Simulation summary

Sc<sub>2</sub>SrSi<sub>2</sub> in No. 99 | WC | computed smallest direct gap 0.621 eV
SnCdMgGeO<sub>6</sub> in No. 146, ε<sub>biax</sub> = +1.5% in the (0001) plane | optB88-vdW | computed smallest direct gap 1.626 eV